Calculated properties

formula; space group; system; functional; remark; result
Ni9Pt2Co; P4/mmm, No. 123; uniaxially strained by +1.6% along [100], zero transverse strain; PBEsol; -; "density of states within about 0.4 eV of the Fermi level 1.464 states/eV per atom; spin polarisation near the Fermi level -57.83 %; largest spin moment on one atom 1.806 μB; energy relative to the unstrained cell 2.629 meV/atom; uniaxial stress, positive in tension 4.893 GPa"
Mo4Zr4SiGe3; Pm, No. 6; -; r2SCAN; -; bulk modulus 180 GPa
ZrFeRhGa; F-43m; -; LDA; -; "density of states within about 0.2 eV of the Fermi level 0.183 states/eV per atom; mean Fermi velocity 2.847 10⁵ m/s"
SbAl4PAs4; Imm2, No. 44; under an applied pressure of 8 GPa; HSE06; -; calculated band gap 0.00 eV
MnZnGa4O8; F-43m; -2% biaxial strain in the (111) plane; PBEsol; doubtful; hole mass (harmonic mean over directions) 3.552 m_e
Sb2TeO6; Ccce, No. 68; -; Hartree-Fock; -; median energy of the optical transitions 14.52 eV
ZrSiS4; I4_1/amd, No. 141; -; HSE06; -; calculated band gap 2.51 eV
Au8Ba2Bi3Sb; Pm; -; PBEsol; -; "lattice constant a 8.399 Å; lattice constant b 4.853 Å; lattice constant c 9.243 Å; density 12.63 g/cm³; mean distance to the nearest neighbour 2.918 Å; β of the conventional cell 114.9 °"
NaBaAgGeS4; I-4; -; DSH; -; calculated smallest direct gap 3.355 eV
Ag2CaLi2P2; R-3m, No. 166; -0.8% equibiaxial strain in (10-10); PBEsol; -; volume 16.7 Å³ per atom
Sc2Sr2O5; P4/mmm, No. 123; -3% [100] uniaxial strain; vdW-DF2; -; volume 15.4 Å³ per atom
Zr5Si2C3; R-3m, No. 166; -; HSE06; -; density of states within about 0.2 eV of the Fermi level 0.247 states/eV per atom
GaBN2; P3m1, No. 156; +2% equibiaxial strain in (0001); SCAN; -; "hole mass (harmonic mean over directions) 0.633 m_e; energy relative to the unstrained cell 10.54 meV/atom; mean in-plane stress, positive in tension 9.641 GPa"
BiN2F5; Immm, No. 71; -; HSE06+D3; doubtful: two programs disagree under rev-vdW-DF2; volume 18.4 Å³ per atom
AuCoBa2N; P4/mmm, No. 123; +1% biaxial (001) strain at constant perpendicular cell length; PBEsol+DMFT; -; "largest lasting moment of a d shell in the paramagnet 1.323 μB; largest instantaneous moment of a d shell 1.915 μB; mass enhancement of the quasiparticles 3.609"
CaNiN; P4/mmm; -; MACE-MPA-0 (machine-learned potential); -; "shear modulus (Hill average) 47.84 GPa; Young's modulus (Hill average) 122.6 GPa; elastic constant C11 126.1 GPa; elastic constant C12 61.08 GPa; elastic constant C13 19.62 GPa; elastic constant C33 480.9 GPa"
C4H7BrINS2; Cc, No. 9; -; PET-OMAD-S+D3(BJ) (machine-learned potential); without LO-TO splitting; highest zone-center phonon 3058 cm⁻¹
KTlCdSnS4; I222; -; LDA; doubtful: it includes the strain energy of another functional's geometry; formation energy -0.70 eV per atom
Al2InBAs4; Cm, No. 8; -; MACE-MPA-0 (machine-learned potential); -; "shear modulus (Hill average) 28.24 GPa; Young's modulus (Hill average) 74.23 GPa; Poisson's ratio (Hill average) 0.314; Vickers hardness (empirical estimate) 4.265 GPa; longitudinal speed of sound in a polycrystal 4.870 km/s; transverse speed of sound in a polycrystal 2.535 km/s"
In4Pt3Pd; Im-3m, No. 229; -; HSE06; -; density of states within about 0.2 eV of the Fermi level 0.289 states/eV per atom
Mo5Ta2Ti; I4/mmm, No. 139; -1.6% [110] uniaxial strain; PBEsol; -; volume 15.7 Å³ per atom
AlAsSe; P21/m; -; MACE-MPA-0+D3(BJ) (machine-learned potential); -; "shear modulus (Hill average) 15.25 GPa; Young's modulus (Hill average) 38.31 GPa; Poisson's ratio (Hill average) 0.256"
Ga3Nb4; P6/mmm, No. 191; +0.5% [1-100] uniaxial strain; AM05; -; density of states within about 0.2 eV of the Fermi level 0.852 states/eV per atom
NaCl-type mercuric oxide; -; -; HSE06+D3(BJ); -; "density of states within about 0.2 eV of the Fermi level 0.263 states/eV per atom; mean Fermi velocity 3.230 10⁵ m/s"